DFT results

1. hexagonal Al₆Ga₂Mn (space group P6̄2m, No. 189), ε_[0001] = +1%, uniaxial: MACE-MPA-0 (machine-learned potential) atomic volume 15.4 Å3/atom
2. tetragonal Mn₂HfAs₂ (space group I4/mmm, No. 139): PBEsol C33 287.8 GPa, C44 58.45 GPa, Poisson's ratio (Voigt–Reuss–Hill average) 0.354, polycrystalline P-wave velocity 5.112 km s⁻¹, polycrystalline transverse sound velocity 2.429 km s⁻¹, Debye temperature from elastic constants 333.3 K
3. tetragonal TlAu₄Ca₅ (space group P4/mmm, No. 123): r2SCAN ρ 8.051 g/cm3, nearest-neighbor distance averaged over all atoms 3.146 angstrom, lattice constant a 3.625 angstrom, length of lattice vector c 18.72 angstrom, mean distance between the thallium site and the 14 closest atoms 3.526 angstrom
4. cubic KrF₂ (space group Fm3̄m, No. 225), at a pressure of 4 GPa: optPBE-vdW (remark: doubtful: it includes the strain energy of another functional's geometry) relative enthalpy ΔH vs. the I4/mmm polymorph 672.0 meV per atom
5. monoclinic In₃Au₂Sc₂ (space group C2/m, No. 12): r2SCAN atomic volume 21.9 Å3/atom
6. tetragonal PtHf₈ (space group I4/mmm, No. 139): PET-MAD-S 1.6 (machine-learned potential) enthalpy of formation -0.16 eV/atom
7. tetragonal Pd₂Pt₇Cu₅W₂ (space group I4̄2m, No. 121): EAM (force field) incompressibility 217 GPa
8. trigonal Bi₂ThLi₂ (space group P3̄m1, No. 164), at a pressure of 2 GPa: r2SCAN atomic volume 27.4 Å3/atom
9. hexagonal InK₂ (space group P6/mmm, No. 191): r2SCAN average DOS within approximately ±0.2 eV of the Fermi level 0.632 states/eV per atom, average v_F 3.667 10⁵ m/s, VRH shear modulus G 5.09 GPa, Hill-averaged Young's modulus 13.16 GPa, C11 23.06 GPa, C12 10.82 GPa
10. monoclinic GeH₂Br₂ (space group C2/c, No. 15): HSE06+D3 calculated band gap 5.42 eV
11. cubic ZrTi₂PbO₆ (space group Fm3̄m, No. 225), at a pressure of 8 GPa: optB86b-vdW calculated band gap 0.00 eV
12. tetragonal Pt₃Ti₅ (space group P4̄m2, No. 115): WC average DOS within approximately ±0.2 eV of the Fermi level 0.771 states/eV per atom